Relaxed structures from a DFT study of an O vacancy holding one H in amorphous In-Sb oxide (In:Sb = 5:1)

They can include metastable forms and reference structures, such as a clean host or a free molecule. Learned potentials proposed many of the starting structures, and made any amorphous part.

A periodic cell (HIn50O99Sb10, charge -1), relaxed in r2SCAN:
160
Lattice="12.8477 0 0 0 12.8477 0 0 0 12.8477" pbc="T T T"
O 2.372 4.728 0.068
In 1.652 0.358 0.237
O 5.52 2.638 0.221
O 5.638 5.482 0.194
O 3.737 7.898 0.467
O 8.325 2.73 0.605
O 6.827 0.108 0.737
O 4.822 10.831 0.748
In 10.194 3.891 0.776
In 6.907 10.71 0.785
O 9.923 12.262 0.778
O 12.144 4.745 0.895
Sb 0.98 3.666 1.02
In 4.204 4.154 1.101
In 8.549 7.206 1.097
O 0.363 11.915 1.305
O 8.573 9.407 1.426
O 3.462 0.033 1.465
In 11.612 0.423 1.46
O 0.392 1.818 1.491
O 2.379 10.131 1.469
O 6.311 7.701 1.563
O 2.719 2.801 1.655
Sb 0.364 10.021 1.843
O 11.272 10.034 1.832
O 0.686 8.047 1.935
In 6.857 1.897 2.003
In 2.843 7.776 2.341
O 10.42 7.184 2.384
Sb 3.914 11.071 2.417
O 5.953 3.808 2.515
In 12.462 6.312 2.489
O 3.911 5.807 2.599
O 1.116 4.774 2.685
O 9.956 4.151 2.795
O 8.011 6.14 2.83
O 8.713 1.24 2.936
In 6.004 5.969 2.973
In 3.002 1.416 3.138
O 5.879 11.152 3.143
In 9.904 9.12 3.179
O 5.296 1.285 3.396
O 3.968 9.364 3.37
O 11.43 12.844 3.55
O 0.758 10.418 3.691
H 9.438 10.819 3.841
O 3.289 12.246 3.86
In 9.679 5.901 4.014
O 1.989 7.166 4.125
In 9.328 12.534 4.134
In 9.364 2.776 4.223
In 2.582 5.148 4.27
O 1.221 1.294 4.391
O 11.559 2.618 4.443
O 3.399 3.118 4.471
In 5.535 3.148 4.546
O 11.852 5.987 4.498
O 8.079 8.608 4.467
In 5.942 9.444 4.513
In 5.727 12.626 4.801
O 5.851 5.145 4.877
O 11.174 8.87 4.854
Sb 12.242 0.914 5.086
O 7.462 2.518 5.107
O 4.958 7.877 5.389
O 7.673 12.244 5.365
In 12.513 10.232 5.485
O 9.685 4.341 5.603
In 2.542 11.518 5.6
In 11.905 4.225 5.698
O 1.157 4.383 5.838
In 2.869 8.001 5.797
O 4.645 11.031 5.799
O 10.364 0.678 5.863
In 1.998 2.507 5.987
O 9.78 6.839 6.065
O 0.108 12.17 6.087
O 5.292 1.326 6.273
O 3.309 5.866 6.278
In 11.854 7.325 6.266
O 1.657 9.83 6.254
Sb 8.543 8.408 6.406
O 6.875 9.778 6.476
In 5.469 6.179 6.579
O 2.599 0.452 6.714
O 12.828 1.843 6.793
O 7.433 6.901 6.995
O 1.032 7.392 6.952
In 7.188 2.254 7.136
In 8.112 11.372 7.217
In 8.686 5.16 7.293
O 11.976 5.418 7.426
O 11.977 9.231 7.496
O 3.308 2.951 7.58
O 6.65 4.265 7.555
In 1.736 5.519 7.663
In 5.257 10.226 7.725
Sb 4.109 1.195 7.846
O 3.537 8.852 7.757
O 9.165 2.826 7.936
O 10.053 11.494 7.92
O 7.875 0.49 8.011
In 10.028 0.804 7.987
In 0.839 0.371 8.134
In 1.209 9.078 8.326
O 4.597 12.166 8.366
O 4.829 6.171 8.567
O 5.583 1.927 8.932
O 7.027 11.013 9.032
O 5.838 8.687 9.118
In 10.663 9.833 9.077
O 1.198 11.36 9.066
O 9.479 5.286 9.245
O 2.75 0.921 9.264
In 5.383 4.217 9.305
In 11.788 4.969 9.425
O 2.313 7.104 9.362
Sb 4.135 7.837 9.392
O 1.073 4.668 9.498
O 0.304 1.862 9.573
O 9.079 8.576 9.7
In 6.668 0.121 9.781
O 10.535 1.066 9.981
In 8.935 3.151 9.975
O 12.836 9.061 10.086
In 3.296 11.836 10.066
O 3.36 9.54 10.259
In 2.163 2.671 10.422
O 3.647 4.119 10.425
O 7.141 4.189 10.463
O 11.442 6.708 10.472
In 7.306 9.458 10.5
O 10.926 3.579 10.734
In 9.302 6.746 10.817
O 7.914 1.424 10.861
O 10.973 10.797 10.919
In 0.191 11.105 11.05
Sb 11.91 1.88 11.107
In 2.343 5.743 11.056
O 4.433 6.866 11.079
O 5.136 12.346 11.057
Sb 12.362 7.981 11.651
O 12.72 0.241 11.807
O 2.205 11.447 11.802
O 2.971 1.401 11.92
O 0.566 3 11.93
O 7.51 7.43 11.889
O 8.113 10.846 11.919
O 5.696 9.24 11.953
O 0.941 6.884 12.121
O 10.549 8.181 12.372
In 3.435 9.749 12.354
In 7.083 4.09 12.492
In 8.729 0.716 12.598
Sb 5.574 7.415 12.636
O 0.179 9.605 12.649
In 4.825 0.712 12.685
O 9.016 5.402 12.656
O 10.792 1.916 12.8
In 10.047 10.293 12.796

A periodic cell (HIn50O99Sb10, charge -1), relaxed in HSE06:
160
Lattice="12.8477 0 0 0 12.8477 0 0 0 12.8477" pbc="T T T"
O 2.372 4.696 0.059
O 5.635 5.464 0.212
In 1.675 0.319 0.258
O 5.53 2.624 0.252
O 3.765 7.896 0.464
O 8.324 2.709 0.625
O 6.854 0.096 0.728
In 6.908 10.673 0.683
O 9.965 12.273 0.729
In 10.2 3.865 0.791
O 4.837 10.816 0.785
O 12.145 4.708 0.92
Sb 0.984 3.65 1.024
In 4.197 4.138 1.108
In 8.54 7.186 1.105
O 0.361 11.881 1.287
In 11.64 0.409 1.443
O 8.564 9.396 1.383
O 3.489 0.024 1.485
O 0.406 1.804 1.479
O 2.388 10.132 1.471
O 6.312 7.659 1.569
O 2.715 2.81 1.699
Sb 0.366 9.981 1.797
O 11.278 9.992 1.778
O 0.709 8.015 1.915
In 6.846 1.869 2.024
In 2.861 7.756 2.337
O 10.407 7.193 2.379
Sb 3.909 11.071 2.443
O 5.959 3.783 2.533
In 12.464 6.303 2.468
O 3.913 5.786 2.594
O 1.113 4.772 2.679
O 9.974 4.143 2.803
O 8.011 6.114 2.825
In 6.008 5.93 2.95
O 8.678 1.256 2.991
In 9.895 9.14 3.146
In 2.994 1.413 3.167
O 5.804 11.194 3.211
O 3.991 9.339 3.335
O 5.274 1.284 3.435
O 11.426 0.06 3.539
O 0.712 10.337 3.635
H 9.383 10.874 3.679
O 3.154 12.213 3.835
In 9.682 5.91 3.996
O 2.025 7.153 4.122
In 9.333 2.808 4.233
In 9.348 12.552 4.159
In 2.573 5.138 4.274
O 1.2 1.363 4.409
O 8.026 8.652 4.439
O 3.389 3.124 4.503
O 11.85 6.018 4.483
In 5.903 9.462 4.518
O 11.505 2.611 4.551
In 5.518 3.163 4.557
In 5.734 12.639 4.841
O 5.781 5.175 4.872
O 11.105 8.917 4.865
Sb 12.249 0.907 5.11
O 7.439 2.567 5.135
In 12.512 10.223 5.428
O 7.684 12.261 5.364
O 4.915 7.965 5.499
O 9.648 4.379 5.592
In 2.504 11.556 5.638
In 11.889 4.27 5.684
In 2.833 8.003 5.81
O 4.594 11.073 5.805
O 10.41 0.586 5.9
O 1.135 4.386 5.882
In 1.987 2.516 6.027
O 9.743 6.878 6.007
O 0.167 12.138 5.986
O 1.643 9.822 6.221
O 5.298 1.319 6.306
O 3.291 5.881 6.287
In 11.806 7.349 6.273
Sb 8.512 8.436 6.356
O 6.84 9.821 6.465
In 5.448 6.218 6.575
O 2.594 0.467 6.761
O -0.001 1.773 6.83
O 7.417 6.924 6.948
O 0.996 7.387 6.965
In 7.191 2.273 7.153
In 8.071 11.386 7.218
In 8.676 5.213 7.272
O 11.838 5.448 7.399
O 11.95 9.232 7.497
O 3.322 2.93 7.593
O 6.672 4.278 7.588
In 1.753 5.547 7.675
In 5.212 10.223 7.698
O 3.471 8.88 7.816
Sb 4.122 1.188 7.87
O 9.985 11.47 7.934
O 7.865 0.501 8
In 10.019 0.784 8.008
O 9.175 2.8 7.951
In 0.87 0.409 8.215
In 1.179 9.1 8.283
O 4.584 12.152 8.368
O 4.835 6.198 8.564
O 5.593 1.929 8.941
O 7.002 11.044 9.033
O 5.821 8.71 9.097
In 10.626 9.844 9.058
O 1.203 11.38 9.068
O 2.812 0.91 9.319
In 5.37 4.247 9.304
O 9.411 5.314 9.251
In 11.769 4.987 9.393
O 2.348 7.098 9.406
Sb 4.138 7.853 9.418
O 1.026 4.747 9.463
O 0.421 1.929 9.604
O 9.057 8.588 9.707
In 6.707 0.153 9.79
O 10.83 0.836 9.88
In 8.883 3.244 9.943
O 0.077 9.052 10.079
In 3.349 11.817 10.085
O 3.444 9.55 10.324
O 3.616 4.141 10.394
O 11.421 6.738 10.414
In 2.222 2.639 10.5
O 7.079 4.144 10.511
In 7.298 9.489 10.453
O 10.924 3.491 10.579
O 8.078 1.397 10.797
In 9.308 6.776 10.827
O 11.026 10.7 10.919
In 2.289 5.726 11.047
In 0.218 11.104 11.038
Sb 11.956 1.861 11.069
O 4.5 6.879 11.079
O 5.176 12.393 11.065
Sb 12.364 7.988 11.602
O 12.787 0.245 11.796
O 2.235 11.446 11.799
O 0.562 3.012 11.94
O 7.526 7.363 11.933
O 8.148 10.844 11.872
O 2.993 1.408 11.997
O 5.788 9.236 11.997
O 0.866 6.824 12.104
O 10.576 8.167 12.346
In 3.45 9.752 12.395
In 7.093 4.091 12.535
In 8.75 0.736 12.606
Sb 5.597 7.399 12.642
O 0.22 9.574 12.624
In 4.841 0.701 12.718
O 10.812 1.925 12.744
O 9.038 5.356 12.655
In 10.053 10.283 12.776

A periodic cell (In50O100Sb10), relaxed in r2SCAN:
160
Lattice="12.8477 0 0 0 12.8477 0 0 0 12.8477" pbc="T T T"
O 2.282 4.8 0.068
In 10.018 10.334 0.061
In 1.66 0.323 0.16
O 5.525 2.643 0.287
O 8.396 2.644 0.285
O 3.899 8.033 0.583
O 4.63 11.081 0.562
O 6.827 0.163 0.667
In 6.786 10.787 0.719
In 10.049 3.872 0.88
O 11.982 4.493 0.914
In 8.65 7.389 0.926
Sb 0.913 3.739 1.058
In 4.153 4.199 1.082
O 0.183 11.915 1.066
O 9.782 12.262 1.15
In 11.604 0.566 1.39
O 8.484 9.524 1.373
O 0.451 1.806 1.479
O 2.284 10.202 1.464
O 3.253 0.075 1.577
O 6.55 7.305 1.555
O 2.663 2.951 1.763
Sb 0.287 10.115 1.848
In 6.903 1.974 1.932
O 0.721 8.172 1.957
O 11.198 9.99 1.955
In 2.835 7.77 2.315
Sb 3.813 11.141 2.339
O 6.021 3.93 2.513
O 10.024 7.116 2.48
O 3.904 5.902 2.558
O 1.096 4.955 2.718
O 9.383 4.071 2.822
O 5.785 11.199 2.813
O 8.671 1.355 2.864
In 2.86 1.425 3.141
In 5.967 5.958 3.187
O 5.281 1.308 3.268
In 12.84 6.753 3.272
O 3.913 9.372 3.318
O 11.349 0.137 3.435
In 9.957 8.995 3.408
In 9.329 12.289 3.351
O 0.61 10.733 3.693
In 9.696 5.71 4.039
O 7.874 8.911 4.048
O 3.449 12.161 4.014
O 1.974 7.197 4.167
In 5.869 9.539 4.163
O 11.563 2.741 4.327
O 7.673 6.159 4.344
O 1.14 1.014 4.439
In 9.301 2.617 4.415
In 2.741 5.142 4.359
O 3.227 2.978 4.527
In 5.414 3.034 4.5
O 11.864 8.437 4.462
O 11.736 5.807 4.696
O 10.071 10.708 4.7
O 7.743 12.102 4.677
In 5.728 12.615 4.663
O 4.994 5.001 4.868
Sb 12.031 1 5.055
O 7.336 2.616 5.156
In 1.8 11.841 5.245
O 5.73 7.716 5.251
In 12.067 10.29 5.409
O 9.638 7.396 5.619
Sb 7.734 7.726 5.626
O 5.393 10.829 5.708
O 10.185 0.952 5.813
O 9.707 4.296 5.765
In 11.927 4.093 5.914
In 2.598 8.21 5.913
O 1.211 4.447 5.975
In 1.928 2.486 6.122
O 12.608 12.235 6.111
O 5.114 1.2 6.158
O 1.508 10.018 6.245
O 3.202 6.202 6.348
In 11.627 7.327 6.349
In 8.567 11.183 6.339
O 12.713 1.998 6.694
In 5.326 5.957 6.665
O 7.629 9.351 6.738
O 2.348 0.409 6.802
O 0.833 7.533 7.022
In 6.975 2.041 7.101
O 7.375 6.541 7.112
In 8.502 4.802 7.388
O 11.632 9.273 7.369
O 7.755 0.162 7.548
O 6.404 4.085 7.499
O 11.792 5.486 7.503
O 3.928 8.792 7.507
In 5.725 10.095 7.638
O 3.357 2.837 7.662
In 1.664 5.713 7.732
Sb 4.008 0.99 7.816
O 10.018 11.449 7.789
In 9.806 0.697 7.958
O 8.876 2.676 8.02
In 0.794 9.297 8.234
O 4.585 11.988 8.215
In 0.512 0.4 8.265
O 4.761 6.064 8.65
O 5.582 1.721 8.846
O 7.14 10.876 9.039
O 0.958 11.285 9.041
O 5.949 8.55 9.18
In 10.467 9.979 9.168
O 11.359 0.662 9.346
O 2.768 0.772 9.346
In 5.241 4.03 9.276
O 9.364 5.162 9.301
O 2.32 7.241 9.284
Sb 4.165 7.867 9.281
O 0.5 2.197 9.427
O 1.007 4.904 9.536
In 11.759 4.923 9.485
In 6.727 12.795 9.559
O 9.106 8.577 9.834
In 3.379 11.709 9.992
In 8.792 3.1 10.058
O 12.47 9.007 10.056
O 3.489 9.572 10.18
O 8.326 1.055 10.475
In 2.26 2.594 10.493
O 10.864 3.306 10.479
O 6.973 3.977 10.489
O 3.598 4.132 10.488
In 7.321 9.472 10.551
In 9.201 6.681 10.747
O 11.33 6.485 10.764
Sb 12.053 1.809 10.902
In 2.325 5.823 11.029
O 10.862 10.962 11.047
O 5.205 12.366 10.95
O 4.317 7.073 11.106
In 0.124 11.063 11.058
O 0.235 0.272 11.438
Sb 12.238 7.947 11.708
O 2.199 11.358 11.729
O 7.464 7.39 11.79
O 0.562 2.967 11.907
O 8.136 11.061 11.931
O 3.066 1.445 12.044
O 1.021 7.114 12.049
O 5.84 9.275 12.159
In 3.433 9.715 12.284
In 8.717 0.478 12.441
O 10.804 1.496 12.456
In 7.031 4.141 12.526
O 10.435 8.192 12.472
In 4.887 0.667 12.633
Sb 5.602 7.37 12.625
O 8.893 5.402 12.728
O 12.846 9.606 12.667
O 5.455 5.438 12.809

A periodic cell (HIn50O99Sb10, charge +1), relaxed in r2SCAN:
160
Lattice="12.8477 0 0 0 12.8477 0 0 0 12.8477" pbc="T T T"
O 8.918 5.664 0.006
In 1.951 0.022 0.081
O 2.254 5.068 0.086
O 5.52 5.573 0.122
O 5.679 2.759 0.217
In 10.087 10.28 0.192
O 7.135 0.273 0.522
O 4.579 11.891 0.637
O 12.02 4.753 0.708
O 3.795 8.082 0.722
In 6.686 10.968 0.731
In 10.107 4.042 0.839
Sb 0.891 3.853 0.867
In 4.153 4.288 1.07
In 8.558 7.498 1.102
O 0.31 11.898 1.113
O 9.901 12.296 1.164
In 11.737 0.547 1.348
O 2.657 2.929 1.372
O 8.472 9.656 1.516
O 0.249 2.105 1.69
O 6.472 7.431 1.746
In 6.92 1.972 1.848
O 2.477 10.186 1.779
Sb 0.369 10.117 1.95
O 0.843 8.166 2.006
O 11.3 9.946 1.967
O 2.618 0.169 2.072
Sb 3.795 11.526 2.346
O 5.982 3.859 2.533
In 2.939 7.793 2.58
O 8.797 1.685 2.658
O 1.108 4.717 2.664
O 3.936 5.846 2.659
O 9.934 7.45 2.676
O 5.612 10.791 2.711
O 9.389 4.293 2.767
In 1.969 1.912 2.998
In 0.145 6.513 3.145
In 9.284 12.597 3.12
O 5.443 1.128 3.162
In 6.015 5.85 3.211
In 9.62 9.474 3.332
O 11.327 0.12 3.464
O 0.497 10.763 3.788
In 9.696 5.859 4.065
H 11.349 8.101 4.072
O 3.799 8.839 4.159
O 1.874 6.963 4.263
O 7.785 9.04 4.296
In 5.739 9.411 4.322
O 3.67 11.828 4.265
O 11.521 2.747 4.352
In 9.254 2.791 4.382
In 5.313 2.89 4.406
O 7.632 6.289 4.432
O 7.801 12.114 4.377
O 3.116 2.967 4.465
O 12.177 8.372 4.494
O 1.02 0.998 4.578
In 2.88 5.139 4.55
O 11.773 5.79 4.628
In 5.731 12.608 4.689
O 5.087 4.915 4.955
Sb 11.908 1.002 5.133
O 7.281 2.523 5.078
In 1.756 11.782 5.239
In 11.632 10.408 5.26
O 9.793 7.447 5.592
O 10.071 1.023 5.838
O 9.674 4.358 5.765
Sb 7.903 7.761 5.805
In 11.919 4.098 5.912
O 5.938 7.938 5.899
In 2.691 8.25 5.928
O 6.049 10.878 5.866
O 1.231 4.417 6.067
O 12.506 12.193 6.114
O 5.093 1.174 6.155
In 1.927 2.439 6.221
O 1.601 10.025 6.33
In 8.234 11.385 6.253
O 3.323 6.221 6.434
In 11.773 7.262 6.353
O 12.652 1.992 6.743
In 5.496 5.958 6.743
O 2.351 0.345 6.834
O 8.172 9.34 6.968
In 6.981 2.151 7.086
O 0.867 7.563 7.151
O 11.482 9.242 7.216
O 7.647 6.527 7.266
O 7.708 0.233 7.457
O 6.471 4.13 7.535
O 11.643 5.462 7.495
O 9.958 11.521 7.454
In 8.686 4.788 7.586
O 3.993 8.79 7.628
In 5.824 9.948 7.729
Sb 4.05 0.864 7.849
O 3.346 2.711 7.762
In 1.736 5.72 7.758
In 9.78 0.723 8.044
In 0.592 9.462 8.13
In 0.459 0.342 8.193
O 8.877 2.705 8.158
O 4.766 11.879 8.257
In 9.726 9.726 8.433
O 5.624 1.679 8.835
O 4.982 6.09 8.751
O 7.443 10.792 9.023
O 0.8 11.327 9.031
In 5.298 4.019 9.302
O 2.478 7.018 9.315
O 2.947 0.546 9.43
O 11.423 0.602 9.364
O 0.661 2.084 9.415
Sb 4.225 7.825 9.356
O 5.983 8.625 9.366
In 6.811 12.726 9.415
O 0.974 4.873 9.508
In 11.747 4.957 9.503
O 9.465 5.179 9.539
O 9.118 8.58 9.969
O 12.418 9.161 10.094
O 3.389 9.436 10.229
In 3.628 11.528 10.173
O 8.522 0.893 10.264
In 8.869 3.045 10.307
O 11.007 3.237 10.4
In 2.424 2.4 10.461
O 3.651 4.036 10.534
O 7.006 3.993 10.468
In 7.324 9.502 10.738
Sb 12.187 1.782 10.873
O 11.48 6.501 10.863
In 9.3 6.752 10.949
O 5.488 12.235 10.936
In 2.337 5.709 10.972
In 12.786 11.175 10.982
O 4.344 7.137 11.234
O 0.434 0.309 11.491
O 10.797 11.44 11.498
Sb 12.299 8.047 11.666
O 2.197 11.157 11.723
O 1.26 7.422 11.824
O 0.694 2.982 11.883
O 3.258 1.286 12.015
O 7.425 7.561 11.953
O 8.173 10.96 12.03
In 9.148 0.109 12.092
In 2.579 9.121 12.183
In 5.221 0.819 12.397
O 10.96 1.453 12.408
O 5.766 9.461 12.378
In 7.087 4.338 12.476
O 10.523 8.237 12.494
O 8.684 2.963 12.576
O 0.199 9.627 12.69
Sb 5.54 7.548 12.78

A periodic cell (HIn50O99Sb10, charge +1), relaxed in HSE06:
160
Lattice="12.8477 0 0 0 12.8477 0 0 0 12.8477" pbc="T T T"
O 2.251 5.035 0.043
O 8.909 5.701 0.009
O 5.518 5.568 0.116
In 1.951 12.833 0.064
O 5.688 2.749 0.235
In 10.103 10.271 0.223
O 7.116 0.26 0.56
O 12.013 4.702 0.599
O 3.789 8.084 0.712
In 6.689 10.971 0.743
O 4.587 11.877 0.65
Sb 0.88 3.851 0.848
In 10.097 4.103 0.845
In 4.145 4.309 1.086
In 8.527 7.505 1.11
O 0.317 11.897 1.121
O 9.905 12.311 1.178
In 11.749 0.548 1.339
O 2.647 2.968 1.395
O 8.479 9.656 1.522
O 0.249 2.114 1.688
O 6.458 7.41 1.735
O 2.478 10.206 1.796
In 6.893 1.961 1.869
Sb 0.381 10.116 1.946
O 2.64 0.181 2.042
O 0.868 8.186 2.042
O 11.321 9.938 1.968
Sb 3.79 11.529 2.346
O 5.966 3.858 2.55
O 1.054 4.762 2.6
In 2.959 7.798 2.585
O 8.748 1.705 2.706
O 3.944 5.852 2.673
O 9.905 7.452 2.67
O 5.595 10.799 2.73
O 9.438 4.296 2.785
In 1.971 1.902 2.983
In 9.278 12.632 3.124
O 5.445 1.135 3.197
In 6.013 5.84 3.226
In 0.176 6.541 3.183
In 9.606 9.459 3.333
O 11.312 0.165 3.458
O 0.492 10.761 3.778
In 9.706 5.87 4.067
H 11.349 8.099 4.087
O 3.802 8.834 4.167
O 1.908 6.95 4.273
O 7.769 9.035 4.291
In 5.732 9.416 4.335
O 3.65 11.838 4.25
In 9.25 2.811 4.405
O 11.522 2.755 4.391
In 5.315 2.89 4.423
O 7.646 6.291 4.402
O 7.808 12.112 4.384
O 3.108 2.979 4.453
O 12.173 8.374 4.505
O 1.02 1.003 4.567
In 2.906 5.142 4.587
O 11.775 5.811 4.633
In 5.723 12.592 4.689
O 5.087 4.912 4.974
Sb 11.917 1.006 5.132
O 7.278 2.562 5.116
In 11.591 10.426 5.199
In 1.745 11.771 5.238
O 9.781 7.457 5.583
O 10.094 1.031 5.849
O 9.68 4.369 5.783
Sb 7.891 7.751 5.783
O 5.936 7.888 5.843
In 11.928 4.122 5.909
In 2.712 8.25 5.945
O 6.041 10.872 5.875
O 1.233 4.408 6.078
O 12.489 12.176 6.064
O 5.097 1.141 6.158
In 1.93 2.427 6.204
O 1.653 10.029 6.344
In 8.215 11.388 6.26
In 11.759 7.276 6.359
O 3.317 6.219 6.459
O 12.677 1.961 6.74
O 2.345 0.325 6.832
In 5.496 5.958 6.756
O 8.141 9.329 6.952
In 6.966 2.145 7.103
O 7.649 6.508 7.227
O 0.857 7.587 7.156
O 11.457 9.249 7.198
O 7.715 0.24 7.467
O 11.665 5.476 7.492
O 9.919 11.513 7.462
O 6.464 4.124 7.555
In 8.668 4.772 7.594
O 4.039 8.759 7.628
O 3.347 2.672 7.717
Sb 4.043 0.845 7.839
In 1.703 5.741 7.754
In 5.814 9.975 7.757
In 9.787 0.726 8.023
In 0.554 9.5 8.085
In 0.463 0.363 8.194
O 8.865 2.698 8.178
O 4.746 11.869 8.258
In 9.694 9.706 8.398
O 5.613 1.657 8.817
O 5.03 6.104 8.764
O 7.42 10.804 9.036
O 0.735 11.343 9.004
In 5.312 4.035 9.319
O 2.525 6.984 9.315
O 2.962 0.531 9.429
O 11.417 0.631 9.351
O 0.68 2.07 9.432
Sb 4.249 7.819 9.364
O 5.984 8.647 9.383
In 6.821 12.743 9.425
O 0.934 4.908 9.493
In 11.719 4.972 9.502
O 9.453 5.187 9.54
O 9.11 8.586 9.957
O 12.451 9.174 10.092
O 3.407 9.43 10.221
In 3.656 11.525 10.185
O 8.51 0.894 10.302
In 8.882 3.034 10.323
O 11.022 3.233 10.388
In 2.438 2.357 10.484
O 3.623 4.017 10.469
O 7.007 3.961 10.481
In 7.33 9.508 10.748
O 11.465 6.541 10.828
Sb 12.197 1.779 10.868
In 2.307 5.681 10.945
In 9.298 6.767 10.947
O 5.49 12.264 10.934
In 12.785 11.173 10.969
O 4.37 7.151 11.238
O 0.435 0.293 11.479
O 10.813 11.415 11.529
Sb 12.304 8.063 11.646
O 2.212 11.136 11.706
O 1.245 7.411 11.803
O 0.71 2.938 11.886
O 3.265 1.26 12.034
O 7.418 7.566 11.954
O 8.181 10.952 12.048
In 9.195 0.059 12.068
In 2.575 9.092 12.149
In 5.225 0.807 12.423
O 10.974 1.413 12.379
O 5.79 9.457 12.408
In 7.078 4.328 12.476
O 10.555 8.257 12.481
O 8.711 3.019 12.571
O 0.229 9.613 12.692
Sb 5.541 7.549 12.78

A periodic cell (HIn50O99Sb10, charge +1), relaxed in r2SCAN:
160
Lattice="12.8477 0 0 0 12.8477 0 0 0 12.8477" pbc="T T T"
In 1.981 0.041 0.027
O 2.251 5.032 0.026
O 5.478 5.553 0.111
O 5.674 2.769 0.243
In 10.12 10.217 0.276
O 7.167 0.304 0.485
O 11.945 4.719 0.485
O 3.733 8.016 0.72
In 6.605 11.032 0.719
O 4.607 11.991 0.651
Sb 0.826 3.935 0.875
In 10.078 4.03 0.867
O 0.318 11.97 1.047
In 4.122 4.265 1.061
In 8.493 7.416 1.118
O 9.957 12.255 1.157
In 11.731 0.599 1.365
O 2.565 3.014 1.454
O 8.651 9.471 1.626
O 2.554 10.249 1.646
O 0.152 2.208 1.769
O 6.406 7.418 1.795
Sb 0.496 10.172 1.817
In 6.97 1.96 1.871
O 2.608 0.205 2.044
O 0.888 8.24 1.964
O 11.423 10.029 2.057
Sb 3.806 11.583 2.342
O 5.995 3.845 2.544
O 10.04 7.101 2.521
O 0.937 4.97 2.566
In 2.912 7.742 2.585
O 8.834 1.554 2.696
O 3.891 5.803 2.679
O 5.625 10.798 2.672
O 9.379 4.162 2.805
In 1.912 1.9 3.004
In 9.307 12.432 3.105
O 5.464 1.11 3.165
In 12.804 6.783 3.171
In 5.977 5.827 3.253
In 9.885 8.99 3.396
O 11.388 0.058 3.516
O 0.755 10.826 3.655
In 9.702 5.735 4.106
O 3.83 8.855 4.088
In 5.813 9.38 4.23
O 1.793 7.026 4.271
O 3.699 11.864 4.256
In 9.265 2.679 4.422
O 11.537 2.736 4.405
In 5.295 2.878 4.396
O 3.094 2.976 4.449
O 7.675 6.303 4.357
O 11.878 8.567 4.408
O 7.938 9.102 4.372
O 7.796 12.148 4.389
In 2.784 5.157 4.529
O 1.05 1.001 4.623
In 11.7 10.736 4.564
O 11.767 5.837 4.675
In 5.75 12.597 4.714
O 5.05 4.892 4.962
O 7.275 2.51 5.086
Sb 11.948 1.012 5.196
In 1.826 11.79 5.296
O 9.745 7.387 5.63
O 5.915 7.834 5.71
O 9.684 4.3 5.823
Sb 7.871 7.723 5.806
O 6.058 10.819 5.831
O 10.105 0.994 5.884
In 11.928 4.146 5.926
In 2.736 8.273 5.876
O 1.232 4.396 6.036
O 12.524 12.134 6.05
O 5.095 1.156 6.173
In 1.971 2.449 6.237
In 11.764 7.428 6.222
In 8.297 11.278 6.162
O 3.257 6.222 6.418
O 1.779 10.072 6.415
In 5.417 5.938 6.734
O 12.695 1.969 6.794
O 2.381 0.357 6.872
In 6.993 2.085 7.083
O 0.839 7.668 7.079
O 8.05 9.287 7.054
H 11.203 10.088 7.09
O 7.56 6.484 7.245
O 7.719 0.136 7.443
O 6.438 4.08 7.511
O 11.86 5.568 7.482
O 11.403 9.236 7.534
O 9.954 11.423 7.476
In 8.595 4.739 7.596
O 4.1 8.717 7.558
In 1.581 5.775 7.711
In 5.865 9.948 7.728
O 3.389 2.714 7.786
Sb 4.075 0.863 7.877
In 9.777 0.662 8.055
In 0.489 0.359 8.226
O 8.845 2.649 8.174
In 0.724 9.467 8.179
O 4.817 11.866 8.272
In 9.466 9.805 8.66
O 4.995 6.09 8.761
O 5.659 1.649 8.854
O 0.807 11.347 9.035
O 7.514 10.758 9.172
In 5.293 3.996 9.28
O 2.451 7.028 9.252
Sb 4.209 7.819 9.32
O 11.431 0.582 9.363
O 0.67 2.099 9.423
O 5.935 8.687 9.417
In 6.83 12.703 9.419
O 2.988 0.552 9.464
O 0.98 4.86 9.508
In 11.745 4.948 9.468
O 9.473 5.157 9.495
O 9.035 8.521 10.121
O 12.53 9.156 10.109
O 3.292 9.435 10.111
In 3.658 11.513 10.163
O 8.545 0.84 10.271
In 8.876 2.997 10.322
O 11.007 3.222 10.376
O 7.015 3.967 10.447
In 2.417 2.438 10.476
O 3.678 4.046 10.536
O 11.487 6.529 10.784
Sb 12.195 1.781 10.879
In 2.35 5.718 10.931
In 7.243 9.448 10.872
In 9.328 6.681 10.968
In 12.742 11.175 10.963
O 5.517 12.213 10.958
O 4.284 7.184 11.225
O 0.449 0.283 11.435
O 10.73 11.322 11.466
Sb 12.34 8.029 11.649
O 2.276 11.165 11.719
O 1.287 7.406 11.837
O 0.7 2.916 11.923
O 3.278 1.368 12.045
O 7.333 7.514 12.011
In 9.159 0.033 12.096
In 2.62 9.113 12.132
O 8.157 10.877 12.163
In 5.245 0.868 12.357
O 10.952 1.397 12.379
O 5.671 9.457 12.436
In 7.056 4.319 12.456
O 10.633 8.208 12.547
O 8.663 2.946 12.589
O 0.254 9.662 12.652
O 8.884 5.629 12.822
Sb 5.479 7.521 12.817
